Calculated properties

| Compound | System | Functional | Remark | Result |
|---|---|---|---|---|
| Cu(111) with adsorbed SnBr4 and no other surface species or termination layer | coverage 1.14 per nm², reacted: split into SnBr2 (on Cu) and 2 × Br (on Cu), 2 Br-Sn bonds opened | vdW-DF2 | - | shortest adsorbate–surface Br–Cu distance 2.60 Å |
| amorphous In-Ga-Zn oxide (In:Ga:Zn = 1:3:2) | nearest metal to an H on metal at interstitial H (charge -1) | r2SCAN ΔSCF | not checked against measurements; a learned potential made the glass; some sites aren't minima in HSE06; some sites include a lasting rearrangement of the glass; most sites probably have a lower form | 1-sigma scatter of the Zn 2p core-electron binding energy shift (ΔCEBE) across 10 sites where the atom concerned is zinc 0.25 eV |
| α-cristobalite SiO2(101) with a surface Si-H density of 4.9 nm⁻² | reaction HfCl4 → HfCl3* + Cl* (opening one of the surface's Si-O bonds), simulation cell cross-section 1.63 nm² | ωB97M-V//r2SCAN+rVV10 | r2SCAN+rVV10 missed its lab check on barriers | ΔE‡ (from the adsorbed state) 1.44 eV; ETS relative to the separated reactants 1.00 eV |
| gas-phase dissociation Co(MeCp)(CO)2 → Co(MeCp)(CO) + CO | - | ωB97M-V//ωB97X-D3(BJ) | not checked against measurements; the double hybrid and the other functionals disagree | bond dissociation energy (BDE) at 0 K 1.16 eV |